We ran SCAN+rVV10 on the (010) HgZn2SSe2 surface (Cm) (film 6.0 angstroms in thickness) and found that its electron affinity is 4.12 eV.

When the (11-20) TlPtAsO6 surface (P312) (film 7.6 angstroms in thickness) is calculated with HSE06 hybrid DFT, the electron affinity is 6.31 eV.

When the (110) Cu2SnSSe2 surface (Cmc2_1) (film 5.9 angstroms in thickness) is calculated with optPBE-vdW, the electron affinity is 4.74 eV.

When the (001) La2Se3 surface (P2_1/m) (film 8.4 angstroms in thickness) is calculated with DFT (PBEsol), the electron affinity is 2.88 eV.

We ran HSE06 hybrid DFT on Se_Te in a sheet of GeTe (x_Se = 6.25%) (remark: doubtful) and found that its electron affinity is 3.41 eV.

When the (001) surface of FrGaS2 (C2/c) (10.9 Å film) is calculated with HSE06 hybrid DFT, the electron affinity is 2.22 eV.

We ran HSEsol on the (010) surface of BaSnS3 (Pnma) (3.9 Å film) and found that its electron affinity is 3.29 eV.

We ran DFT-LDA on a two-dimensional crystal of ZrSHBr (R3m) (2-layer) (remark: doubtful) and found that its electron affinity is 6.31 eV.